Simulation summary

Task: estimate the r²SCAN+rVV10 result for the reaction O-Zr(NMe2)3* + H2O → O-Zr(NMe2)2(OH)* + HNMe2 (co-reactant's ligand exchange; following O-H* + Zr(NMe2)4 → O-Zr(NMe2)3* + HNMe2; the grafted Zr is bonded to two O of the surface) on monoclinic ZrO2(-111) with a bridging hydroxyl coverage of 4.5 OH/nm² (surface supercell of 1.33 nm²).
Answer: Bader net atomic charge on the reacting Zr atom, transition state 2.50 e, Bader net atomic charge on the reacting N atom, transition state -1.24 e, Bader net atomic charge on the reacting O atom, transition state -1.23 e and Bader net atomic charge on the reacting H atom, transition state 0.58 e